BaUMoO₆ (barium uranium molybdenum oxide) [C2/c, #15] was studied in r²SCAN+U, where its abs(m_spin) on Mo (SOC) equals 1.01 μ_B. UCu₂Si₂ (uranium copper silicide) [I4/mmm, #139] was studied in r2SCAN meta-GGA, where its abs(m_spin) on U (SOC) equals 2.17 μ_B. Within r²SCAN+rVV10, FrCeCdTe3 [Cmcm] is found to have an abs(m_spin) on Ce (SOC) of 1.04 μ_B. MnPd2Te2 [Ibam] was studied in r2SCAN meta-GGA, where its abs(m_spin) on Mn (SOC) equals 3.95 μ_B. Within r²SCAN+U, Ag₃UCl₂F₆ [C2/m, #12] is found to have an abs(m_spin) on U (SOC) of 0.82 μ_B and a total spin magnetic moment with spin-orbit coupling of 0.94 μB per formula unit. Within r2SCAN meta-GGA, Cu₂UO₂(AsO₄)₂ [C2/m, #12] is found to have an abs(m_spin) on Cu (SOC) of 0.69 μ_B. Within r2SCAN meta-GGA, NbRhPt₁₄ intermetallic [P4/mmm, #123] is found to have an abs(m_spin) on Rh (SOC) of 0.00 μ_B and a total spin magnetic moment with spin-orbit coupling of 0.00 μB per formula unit. Within r2SCAN meta-GGA, EuU₄N₅ (europium uranium nitride) [R3̄m, #166] is found to have an abs(m_spin) on Eu (SOC) of 6.55 μ_B and an abs(m_spin) on U (SOC) of 1.36 μ_B. CsEuW₂O₈ (cesium europium tungsten oxide) [C2/c, #15] was studied in r2SCAN meta-GGA, where its abs(m_spin) on Eu (SOC) equals 5.94 μ_B. Within r2SCAN meta-GGA, CsRb₂HgF₆ (cesium rubidium mercury fluoride) [P2₁/c, #14] is found to have an abs(m_spin) on Hg (SOC) of 0.33 μ_B. Within r2SCAN meta-GGA, U₂PS [R3̄m, #166] is found to have an abs(m_spin) on U (SOC) of 2.06 μ_B and a total spin magnetic moment with spin-orbit coupling of 4.88 μB per formula unit. Hf4Co3Ir [R-3m] was studied in r2SCAN meta-GGA, where its abs(m_spin) on Co (SOC) equals 1.56 μ_B, its abs(m_spin) on Ir (SOC) equals 0.22 μ_B and its total spin magnetic moment with spin-orbit coupling equals 3.87 μB per formula unit.